First-principles data

With PBEsol+SOC, we obtain for Pt<sub>7</sub>Co<sub>2</sub> in P-31m a density of electronic states g(E) within roughly 0.2 eV on either side of the Fermi level of 1.163 states/eV per atom, a maximum local spin moment of 1.988 μB and a magnitude of the largest atomic orbital magnetic moment of 0.108 μB.
With GAM, we obtain for Sr2ZnWO6 in I4/m a calculated energy band gap of 3.16 eV.